Simulation summary

| Compound | Space group | System | Functional | Calculated energy gap [eV] |
|---|---|---|---|---|
| Ca₂NSbZn | P2₁/m | +0.5% biaxial strain in the (100) plane | vdW-DF3-opt1 | 0.25 |